NaSrFeF6 (space group P212121) by r2SCAN+U → specific heat c_v at 298 K 0.692 kJ/(kg K)